{"compound": "C12H8AuN5O3", "space_group": "C2", "system": "+1.5% biaxial strain in the (001) plane, other dimensions held", "method": "rVV10", "energy relative to the unstrained cell [meV/atom]": 0.724, "mean in-plane stress, positive in tension [GPa]": 0.610}
{"compound": "Be2Cd3SSe4", "space_group": "I-4m2", "system": "+3% biaxial strain in the (001) plane", "method": "PET-OMat-S+D3(BJ) (machine-learned potential)", "energy relative to the unstrained cell [meV/atom]": 8.067, "mean in-plane stress, positive in tension [GPa]": 1.886}
{"compound": "ZrTa2SnSe8", "space_group": "P2/m", "system": "+2% uniaxial strain along [010], other dimensions held", "method": "r²SCAN+rVV10", "remark": "doubtful: the cells may differ in a second way, such as a distortion that only some of them made, so their differences needn't come from the stated change", "energy relative to the unstrained cell [meV/atom]": 2.617, "uniaxial stress, positive in tension [GPa]": 1.442}
{"compound": "Pb3Be3S2Se4", "space_group": "Cm", "system": "+1.5% uniaxial strain along [010], other dimensions held", "method": "PET-OMAD-S (machine-learned potential)", "energy relative to the unstrained cell [meV/atom]": 1.083, "uniaxial stress, positive in tension [GPa]": 0.956}
{"compound": "Au12Zn3Cu", "space_group": "Im-3m", "system": "-1.2% biaxial strain in the (001) plane", "method": "PET-OMAD-S (machine-learned potential)", "energy relative to the unstrained cell [meV/atom]": 1.725, "mean in-plane stress, positive in tension [GPa]": -1.522}
{"compound": "NbNi2", "space_group": "P63/mmc", "system": "-2% biaxial strain in the (0001) plane", "method": "CHGNet 0.3.0 (machine-learned potential)", "energy relative to the unstrained cell [meV/atom]": 4.875, "mean in-plane stress, positive in tension [GPa]": -2.865}
{"compound": "Ta2W3Mo2", "space_group": "R-3m", "system": "-2% biaxial strain in the (0001) plane", "method": "PET-MAD-S 1.6 (machine-learned potential)", "energy relative to the unstrained cell [meV/atom]": 14.18, "mean in-plane stress, positive in tension [GPa]": -7.019}
{"compound": "TaNb6", "space_group": "I4/mmm", "system": "+0.8% biaxial strain in the (001) plane", "method": "HSE", "energy relative to the unstrained cell [meV/atom]": 1.429, "mean in-plane stress, positive in tension [GPa]": 1.610}
{"compound": "MnCu3Zn4", "space_group": "P4/mmm", "system": "+0.75% biaxial strain in the (100) plane", "method": "r²SCAN", "remark": "doubtful", "energy relative to the unstrained cell [meV/atom]": 0.683, "mean in-plane stress, positive in tension [GPa]": 1.228}
{"compound": "alpha-AgSbS2", "space_group": "C2/c", "system": "-1.2% biaxial strain in the (100) plane", "method": "r²SCAN", "energy relative to the unstrained cell [meV/atom]": 0.867, "mean in-plane stress, positive in tension [GPa]": -0.453}
{"compound": "Ba2InTe4", "space_group": "P2_1/m", "system": "+1% biaxial strain in the (001) plane", "method": "PET-OMAD-S (machine-learned potential)", "energy relative to the unstrained cell [meV/atom]": 0.976, "mean in-plane stress, positive in tension [GPa]": 0.423}
{"compound": "MgHg3S4", "space_group": "R3m", "system": "+1.6% biaxial strain in the (0001) plane", "method": "MS0", "energy relative to the unstrained cell [meV/atom]": 3.942, "mean in-plane stress, positive in tension [GPa]": 1.610}
{"compound": "SbAlCl6", "space_group": "C2/m", "system": "-1% biaxial strain in the (010) plane", "method": "rev-vdW-DF2", "energy relative to the unstrained cell [meV/atom]": 0.308, "mean in-plane stress, positive in tension [GPa]": -0.102}
{"compound": "Ga4AlAs5", "space_group": "I-4", "system": "+1.5% biaxial strain in the (001) plane, other dimensions held", "method": "MACE-MPA-0 (machine-learned potential)", "energy relative to the unstrained cell [meV/atom]": 4.639, "mean in-plane stress, positive in tension [GPa]": 2.006}
{"compound": "Cs3Rb3Bi2", "space_group": "P3m1", "system": "+0.8% biaxial strain in the (0001) plane", "method": "r²SCAN", "energy relative to the unstrained cell [meV/atom]": 0.458, "mean in-plane stress, positive in tension [GPa]": 0.184}
{"compound": "NpCo2", "space_group": "Fd-3m", "system": "+1.5% biaxial strain in the (001) plane", "method": "DFT-LDA", "remark": "doubtful", "energy relative to the unstrained cell [meV/atom]": 4.076, "mean in-plane stress, positive in tension [GPa]": 3.291}
{"compound": "Zn4AlGaO7", "space_group": "P6_3/mmc", "system": "-1.5% biaxial strain in the (0001) plane", "method": "GGA-PBEsol", "energy relative to the unstrained cell [meV/atom]": 5.208, "mean in-plane stress, positive in tension [GPa]": -4.906}
{"compound": "SrCuMnGe2", "space_group": "I-4m2", "system": "+1% uniaxial strain along [001]", "method": "GGA-PBEsol", "energy relative to the unstrained cell [meV/atom]": 0.389, "uniaxial stress, positive in tension [GPa]": 0.822}
{"compound": "HfSnO4", "space_group": "Pmn2_1", "system": "+3% uniaxial strain along [001]", "method": "GGA-PBEsol", "energy relative to the unstrained cell [meV/atom]": 4.212, "uniaxial stress, positive in tension [GPa]": 3.809}
{"compound": "Ce2AgAuSi2", "space_group": "P3m1", "system": "-4.5% uniaxial strain along [1-100], other dimensions held", "method": "GGA-PBEsol", "remark": "doubtful", "energy relative to the unstrained cell [meV/atom]": 27.89}
{"compound": "SrMg2Hg2", "space_group": "I4/mmm", "system": "+0.8% biaxial strain in the (100) plane", "method": "MACE-MPA-0 (machine-learned potential)", "energy relative to the unstrained cell [meV/atom]": 0.157, "mean in-plane stress, positive in tension [GPa]": 0.111}
{"compound": "GaB3N2P2", "system": "nanosheet, -1% uniaxial strain in its plane, at right angles to a shortest lattice vector", "method": "GGA-PBEsol", "energy relative to the unstrained cell [meV/atom]": 1.297, "uniaxial stress, positive in tension [N/m]": -1.987}
{"compound": "chalcopyrite CuInTe2", "system": "-2.25% uniaxial strain along [001], other dimensions held", "method": "r²SCAN", "energy relative to the unstrained cell [meV/atom]": 3.506, "uniaxial stress, positive in tension [GPa]": -1.563}
{"compound": "W3MoSi2", "space_group": "Fmm2", "system": "+2% uniaxial strain along [100], other dimensions held", "method": "CHGNet 0.3.0 (machine-learned potential)", "energy relative to the unstrained cell [meV/atom]": 4.890, "uniaxial stress, positive in tension [GPa]": 5.289}
{"compound": "SrAuAs", "space_group": "P-6m2", "system": "+2.4% biaxial strain in the (0001) plane", "method": "PET-OMat-S (machine-learned potential)", "energy relative to the unstrained cell [meV/atom]": 13.92, "mean in-plane stress, positive in tension [GPa]": 3.498}
{"compound": "Hg2Zn2S3Te", "space_group": "R3m", "system": "+1% biaxial strain in the (11-20) plane, other dimensions held", "method": "Stillinger-Weber (force field)", "energy relative to the unstrained cell [meV/atom]": 2.650, "mean in-plane stress, positive in tension [GPa]": 1.714}
{"compound": "MgC2", "space_group": "P4_2/mnm", "system": "+3% biaxial strain in the (100) plane", "method": "GGA-PBEsol", "energy relative to the unstrained cell [meV/atom]": 4.440, "mean in-plane stress, positive in tension [GPa]": 1.995}
{"compound": "Cd5Zn2Se2Te5", "space_group": "R3m", "system": "+0.8% uniaxial strain along [0001]", "method": "r²SCAN", "energy relative to the unstrained cell [meV/atom]": 0.338, "uniaxial stress, positive in tension [GPa]": 0.506}
{"compound": "LiMgIr4Sn4", "space_group": "Pmm2", "system": "-1.5% biaxial strain in the (001) plane", "method": "PET-MAD-S 1.6 (machine-learned potential)", "energy relative to the unstrained cell [meV/atom]": 4.780, "mean in-plane stress, positive in tension [GPa]": -2.813}
{"compound": "Ba3Sc2HfO9", "space_group": "P-3m1", "system": "+1% biaxial strain in the (0001) plane, other dimensions held", "method": "SevenNet-0 (machine-learned potential)", "energy relative to the unstrained cell [meV/atom]": 2.554, "mean in-plane stress, positive in tension [GPa]": 2.675}
{"compound": "Hf3TiC2S2", "space_group": "P-3m1", "system": "+2.4% biaxial strain in the (0001) plane, other dimensions held", "method": "PET-OMAD-S (machine-learned potential)", "energy relative to the unstrained cell [meV/atom]": 19.22, "mean in-plane stress, positive in tension [GPa]": 8.766}
{"compound": "Ca4PtAg", "space_group": "C2/c", "system": "+0.8% biaxial strain in the (001) plane", "method": "PET-OMat-S (machine-learned potential)", "energy relative to the unstrained cell [meV/atom]": 0.631, "mean in-plane stress, positive in tension [GPa]": 0.414}